- C10H2I2O2S2 (P21/c), pressure: 1.5 GPa: optB88-vdW m_e* 2.38 m_0
- Ga3Se2S (P3m1), (0001) plane strained biaxially by +0.75%: rev-vdW-DF2 m_e* 0.13 m_0